With rev-vdW-DF2, we obtain for SiF3N(CH3)2 on the silicon-terminated IrSi(011) surface, Miller index referred to axes b < a < c a minimum adsorbate–surface N–Si distance of 2.08 Å, a largest C-N bond length inside the adsorbate of 1.51 Å, a d(N–Si) in the adsorbate of 1.78 Å and a largest Si-F bond length inside the adsorbate of 1.59 Å.